clean m-HfO2(001), C atom (bonded to H, O and 2 C) of intact adsorbed iPrOH, coverage 0.95 per nm² / r2SCAN+rVV10 (remark: the surface is metastable, as it has a lower form; at best metastable, as a reacted form is lower; a bond of the surface opens) / length of the C–H bond: 1.09 angstrom / length of the C–O bond: 1.48 angstrom / r(C-C): 1.51 angstrom / height above the topmost non-hydrogen atom of the adsorbate-free surface: 2.0 angstrom